Computed values

Within r²SCAN+U+rVV10, Br5Fr2Mn (I4mm, #107) is found to have an effective mass of electrons of 3.00 m_0. Within r²SCAN+rVV10, AsCl6Na2Tl (R3, #146) is found to have a mean Bader charge on sodium atoms of 0.88 e, a mean Bader charge on thallium atoms of 0.76 e, a mean Bader charge on arsenic atoms of 1.37 e and a mean Bader charge on chlorine atoms of -0.65 e. Within DFT-r2SCAN, CrPt4Rh (Fddd, #70) is found to have a distance between the nearest chromium and platinum atoms of 2.73 angstrom, a Pt–Pt nearest-neighbor distance of 2.73 angstrom and a distance between the nearest rhodium and platinum atoms of 2.73 angstrom. Within r²SCAN+rVV10, H6Na2O6Pb (R-3, #148) is found to have a density of states effective mass for electrons of 0.54 m_0, a N_c at 300 K of 1e+19 cm⁻³, an energy separation to the next conduction band of 4.50 eV, an effective mass (holes) of 6.0 m_0, an effective hole mass for density of states calculations of 18 m_0 and an effective valence band density of states (300 K) of 1.8e+21 cm⁻³.